First-principles data

compound  system  method  remark  result
Cl-covered Ge(111)  reaction P(SiH3)3(g) + Cl* → P(SiH3)2* + SiH3Cl(g) (exchange with a surface group; the two bonds swap partners) at a surface Ge atom, 1.25 nm² cell  HSE06-D3(BJ)//r²SCAN+rVV10 with a ωB97M-V cluster correction  not checked against measurements; a higher saddle may lie on the way; the saddle covers only part of the step  energy barrier measured from the adsorbed state 1.91 eV; E_TS relative to separated reactants 1.51 eV; ΔE‡_rev (adsorbed products) 1.88 eV; overall reaction barrier, maximum energy rise from any state to a subsequent state, including product desorption 1.91 eV
hydroxylated α-cristobalite SiO2(101) (4.9 OH/nm², single silanols)  etch step (*O)2SiCl2 + HCl(g) → (*O)SiCl3 + *OH (HCl breaking the Si-O back bond; once the site has reacted with 1 HCl), computational cell spanning 1.63 nm² in the surface plane  HSE06-D3(BJ)//r²SCAN+rVV10  r2SCAN+rVV10 missed its lab check on barriers  activation energy E_a with respect to the adsorbed reactant state 1.81 eV; TS energy relative to isolated reactants 1.38 eV; ΔE‡_rev 0.67 eV